Task: estimate the r²SCAN result for the fluorine-on-oxygen substitutional defect in amorphous indium-gallium-zinc oxide (In:Ga:Zn molar ratio of 2:3:1) (at an O site originally bonded to Ga at 1.87 Å, In at 2.12 Å, In at 2.14 Å, Fermi level at the conduction band minimum, against ½F2 and ½O2) (remark: a learned potential made the glass; not checked against measurements; one site in one model).
Answer: charged-state formation energy (q = +1) -1.32 eV

Q: What does optB88-vdW//rev-vdW-DF2 give for SiOC(CH3)(CHC(CH3)(O)) adsorbed on Ru/Si-terminated CsCl-type RuSi(110) (remark: the same calculation in rev-vdW-DF2 missed its lab check)?
A: The formation energy (gas-phase reference states: CH4, H2O, SiH4, H2) is 3.95 eV.

Q: What does RPBE//rev-vdW-DF2 give for the CHCHCCH adsorbate on Rh(111) (remark: the same calculation in rev-vdW-DF2 missed its lab check)?
A: The ΔE_form (ref. CH4(g) and H2(g)) is 5.34 eV.

Task: estimate the RPBE//rev-vdW-DF2 result for CH2C on the Si-terminated C49-TiSi2(021) surface (a < c < b) (remark: the same calculation in rev-vdW-DF2 missed its lab check).
Answer: ΔE_form (ref. CH4(g) and H2(g)) 2.81 eV

Q: What does optB88-vdW//rev-vdW-DF2 give for O-precovered Ir(111) (5.8 O per nm²) with adsorbed CHCCHC (1.03 nm² cell) (remark: the same calculation in rev-vdW-DF2 missed its lab check on clean surfaces)?
A: The ΔE_form (ref. CH4(g) and H2(g)) is 5.53 eV and the change in E_ads with respect to the pristine surface (positive = less strongly bound) is 1.06 eV.

Q: What does HISS give for self-trapped holes (a peroxide at charge +2) in amorphous InGaZnO4 of low density (4.75 g/cm³) (on atoms within a few Å of an O site at the top of the valence band, originally bonded to Zn at 1.85 Å, Zn at 1.91 Å, In at 2.08 Å, Fermi level at the conduction band minimum, against the perfect film) (remark: a learned potential made the glass; not checked against measurements, and a related check on crystals missed; a single hole may be bound too weakly; one site in one model; includes a lasting rearrangement of the glass)?
A: The charged-state formation energy (q = +1) is 2.58 eV.

Q: What does rev-vdW-DF2 give for Mo(CO) adsorbed on Mo(110) precovered with 10.7 N per nm² (1.12 nm² cell) (remark: this method missed its lab check on clean surfaces; the surface itself rearranges; the layer has a lower arrangement that the search missed)?
A: The formation energy relative to Mo(s), CH4(g), H2O(g) and H2(g) is 0.99 eV and the change in E_ads with respect to the pristine surface (positive = less strongly bound) is -0.71 eV.

Task: estimate the rev-vdW-DF2 result for TaNI adsorbed on (10-11)-oriented ε-TaN terminated by nitrogen atoms (remark: this method missed its lab check).
Answer: formation energy relative to Ta(s), HI(g), NH3(g) and H2(g) -3.00 eV

Q: What does DD-PBE0 give for O_i in a-In-Ga-Zn-O (In:Ga:Zn = 2:1:3) (at a site where it rests at charge 0 as a peroxide ion, with O bonded to Zn at 2.01 Å, Zn at 2.01 Å, Zn at 2.05 Å, and O bonded to Zn at 1.92 Å, In at 2.20 Å, Fermi level at the conduction band minimum, against ½O2) (remark: a learned potential made the glass; not checked against measurements, and a related check on crystals missed; a single hole may be bound too weakly; one site in one model)?
A: The charged-state formation energy (q = -1) is -0.04 eV.

Task: estimate the HSE result for substitutional F on the O site in amorphous In-Ga-O (In:Ga = 1:2) (at an O site originally bonded to Ga at 1.94 Å, Ga at 1.97 Å, In at 2.19 Å, Fermi level at the conduction band minimum, against ½F2 and ½O2) (remark: a learned potential made the glass; not checked against measurements; one site in one model).
Answer: charged-state formation energy (q = +1) -1.26 eV

Q: What does rev-vdW-DF2 give for atomic B adsorbed on Al-terminated Al3Ti(110) (remark: this method missed its lab check; the surface itself rearranges)?
A: The ΔE_form (ref. BH3(g) and H2(g)) is 0.20 eV.

Task: estimate the optB88-vdW//rev-vdW-DF2 result for adsorbed CH2NHC on Si-terminated CoSi2(111) (remark: the same calculation in rev-vdW-DF2 missed its lab check).
Answer: formation energy relative to CH4(g), NH3(g) and H2(g) 2.74 eV

Task: estimate the HSE result for self-trapped holes (a peroxide at charge +2) in amorphous In-Zn oxide (In:Zn = 2:1) (mean over sites at the top of the valence band, Fermi level at the conduction band minimum, against the perfect film) (remark: a learned potential made the glass; not checked against measurements, and a related check on crystals missed).
Answer: charged-state formation energy (q = +2) 2.19 eV

Task: estimate the HISS result for O_i in a-In-Ga-Zn-O (In:Ga:Zn = 1:3:6) (at a site where it rests at charge 0 as a peroxide ion, with O bonded to Zn at 1.96 Å, Zn at 1.98 Å, and O bonded to Zn at 2.01 Å, Zn at 2.07 Å, Fermi level at the conduction band minimum, against ½O2) (remark: a learned potential made the glass; not checked against measurements, and a related check on crystals missed; a single hole may be bound too weakly; one site in one model).
Answer: charged-state formation energy (q = -1) -0.51 eV

Task: estimate the optB88-vdW//rev-vdW-DF2 result for AlClI3 adsorbed on Al-terminated theta-CuAl2(001) (remark: the same calculation in rev-vdW-DF2 missed its lab check; an adsorbate has partly split; some starts fell apart, so it may be short-lived).
Answer: formation energy relative to Al(s), HCl(g), HI(g) and H2(g) -6.71 eV

Q: What does r2SCAN+rVV10//rev-vdW-DF2 give for CH2NC(CH3)NCH on Ni-terminated δ-Ni2Si(100), indexed with b < a < c (remark: the same calculation in rev-vdW-DF2 missed its lab check)?
A: The formation energy relative to CH4(g), NH3(g) and H2(g) is 5.58 eV.

Q: What does r²SCAN give for the fluorine-on-oxygen substitutional defect in amorphous indium-gallium-zinc oxide (In:Ga:Zn molar ratio of 3:1:2) (at an O site originally bonded to In at 2.07 Å, In at 2.13 Å, In at 2.15 Å, Fermi level at the conduction band minimum, against ½F2 and ½O2) (remark: a learned potential made the glass; not checked against measurements; one site in one model)?
A: The charged-state formation energy (q = +1) is -1.89 eV.

Q: What does optB88-vdW//rev-vdW-DF2 give for SiN(C(CH3)(NCH3))(CH3) adsorbed on Sc/Si-terminated ScSi(010) (axes c < a < b) (remark: the same calculation in rev-vdW-DF2 missed its lab check; the program warned about an electronic state)?
A: The formation energy (gas-phase reference states: CH4, NH3, SiH4, H2) is 2.32 eV.

Q: What does r2SCAN+rVV10//rev-vdW-DF2 give for SiHOC(CH3)(CHC(CH3)(O))* on mixed Co/Si-terminated CoSi(100) (remark: the same calculation in rev-vdW-DF2 missed its lab check; the slab's lower magnetic state isn't used)?
A: The formation energy (gas-phase reference states: CH4, H2O, SiH4, H2) is 3.12 eV.

Q: What does r2SCAN+rVV10//rev-vdW-DF2 give for SiHBr2 adsorbed on the Si-terminated TiSi(210) surface (b < c < a) (remark: the same calculation in rev-vdW-DF2 missed its lab check)?
A: The formation energy relative to HBr(g), SiH4(g) and H2(g) is -3.20 eV.

Q: What does HSE06 (relaxed in HSE06) give for a substitutional fluorine impurity (F_O) in amorphous Ga2O3 (at an O site originally bonded to Ga at 1.82 Å, Ga at 1.91 Å, Ga at 1.95 Å, Fermi level at the conduction band minimum, against ½F2 and ½O2) (remark: a learned potential made the glass; not checked against measurements; one site in one model)?
A: The charged-state formation energy (q = +1) is -0.11 eV.

Q: What does rev-vdW-DF2 give for the SiHF adsorbate on Ru(0001) (remark: this method missed its lab check; a bond is so stretched that an adsorbate may be little more than its pieces; some starts fell apart, so it may be short-lived)?
A: The formation energy relative to HF(g), SiH4(g) and H2(g) is -3.17 eV.

Q: What does r²SCAN give for F_i in a-In-Ga-Zn-O (In:Ga:Zn = 5:1:3) (at a site where it rests at charge -1 as a fluoride ion, with F bonded to In at 2.23 Å, In at 2.27 Å, In at 2.32 Å, Fermi level at the conduction band minimum, against ½F2) (remark: a learned potential made the glass; not checked against measurements; one site in one model)?
A: The charged-state formation energy (q = -1) is -2.53 eV.

Q: What does rev-vdW-DF2 give for CH3CH bound to the (001) face of β-Mo2N terminated by both molybdenum and nitrogen (remark: this method missed its lab check)?
A: The ΔE_form (ref. CH4(g) and H2(g)) is 1.08 eV.

Task: estimate the RPBE//rev-vdW-DF2 result for Ir(CO)3 on the silicon-terminated IrSi(011) surface, Miller index referred to axes b < a < c (remark: the same calculation in rev-vdW-DF2 missed its lab check).
Answer: formation energy relative to Ir(s), CH4(g), H2O(g) and H2(g) 4.88 eV

Task: estimate the optB88-vdW//rev-vdW-DF2 result for Mo(PF3) adsorbed on the Si-terminated (10-11) surface of hexagonal MoSi2 (remark: the same calculation in rev-vdW-DF2 missed its lab check).
Answer: formation energy relative to Mo(s), HF(g), PH3(g) and H2(g) -1.77 eV

Task: estimate the HSE06 (relaxed in HSE06) result for O_i in a-In-Ga-Zn-O (In:Ga:Zn = 3:2:1) (at a site where it rests at charge 0 as a peroxide ion, with O bonded to Ga at 1.86 Å, In at 2.18 Å, and O bonded to Ga at 2.16 Å, In at 2.17 Å, Fermi level at the conduction band minimum, against ½O2) (remark: a learned potential made the glass; not checked against measurements, and a related check on crystals missed; one site in one model).
Answer: charged-state formation energy (q = 0) 0.58 eV and charged-state formation energy (q = -2) -0.62 eV

Task: estimate the optB88-vdW//rev-vdW-DF2 result for Ti(HCl)Cp(NH)Cl adsorbed on N/Ti-terminated TiN(100) (remark: the same calculation in rev-vdW-DF2 missed its lab check; some starts fell apart, so it may be short-lived).
Answer: E_form (ref. Ti(s), CH4(g), HCl(g), NH3(g), H2(g)) 3.20 eV

Q: What does HISS give for interstitial H near the interface of orthorhombic HfO2(100) on amorphous SiO2 (0.8 Å into the amorphous SiO2 from interface 2, bonded to 1 O at charge +1, bonded to 2 Hf at charge -1, Fermi level at the VBM of orthorhombic HfO2, against H2 molecules) (remark: one site in one model; not checked against measurements)?
A: The ΔHf (q = +1) is -4.72 eV.

Q: What does r²SCAN give for O interstitial in amorphous In-Zn-O (In:Zn = 1:3) (at a site where it rests at charge 0 as a peroxide ion, with O bonded to Zn at 1.94 Å, In at 2.17 Å, and O bonded to Zn at 1.98 Å, In at 2.24 Å, In at 2.63 Å, Fermi level at the conduction band minimum, against ½O2) (remark: a learned potential made the glass; not checked against measurements, and a related check on crystals missed; a single hole may be bound too weakly; one site in one model)?
A: The charged-state formation energy (q = -1) is 0.56 eV.

Q: What does HISS give for absorbed moisture (a single H2O, molecular or as two -OH groups) in amorphous indium-gallium-zinc oxide with a metal atom ratio of 1:3:2 (at a site beside a void where it rests at charge 0 as two hydroxyls, with O bonded to Ga at 1.81 Å, Zn at 1.97 Å, and O bonded to Ga at 1.91 Å, Ga at 2.05 Å, Zn at 2.24 Å, Fermi level at the conduction band minimum, against water vapour) (remark: a learned potential made the glass; not checked against measurements, and a related check on crystals missed; without dispersion; one site in one model)?
A: The charged-state formation energy (q = 0) is -0.71 eV.

Task: estimate the HSE result for H interstitial near the amorphous HfO2/amorphous In3GaZn2O8 interface (2.9 Å into the amorphous HfO2 from interface 2, bonded to 1 O at charge +1, bonded to 2 Hf + 1 Zn at charge -1, Fermi level at the VBM of amorphous In3GaZn2O8, against H2 molecules) (remark: one site in one model; its depth differs with its charge; not checked against measurements).
Answer: ΔHf (q = -1) 4.16 eV